Calculations on the band of the Si-O stretch of OH bonded to Ru and Si (one mode per cell) at the reacting site after the step O-Ru(C5H5)* + HCOOH → O-Ru(O2CH)* + CpH (earlier: RuCp2 binds at O-H and loses Cp as CpH) on OH-terminated α-cristobalite SiO2(101) with 4.9 single Si-OH groups per nm² (cell area 1.6 nm²) with DFT-PBEsol (remark: not checked against measurements; the product may have lower forms; less sure, as it couples to atoms that were held) yield an IR intensity per cell from the dynamic dipole normal to the surface of 22 km/mol.